formula; case; method; length of the new N-Ga bond in the product [Å]; length of the new H-N bond in the product [Å]
clean (10-10) face of GaN; "reaction N2H4(g) → N2H3* + H* (dissociative adsorption; N2H3 goes to the Ga atom and H to the N atom) at two top atoms that face each other across a trough (bare Ga and bare N), 1.32 nm² supercell"; r²SCAN+rVV10; 1.97; 1.02